Computed values

When amorphous tantalum hafnium oxide (Hf/(Ta+Hf) = 0.49) is calculated with r2SCAN+rVV10 (remark: a learned potential made the glass), the density is 8.535 g/cm³, the Young's modulus is 116 GPa, the mean coordination of the cations is 6.11, the mean bond length is 2.043 Å and the formation energy is -3.34 eV/atom.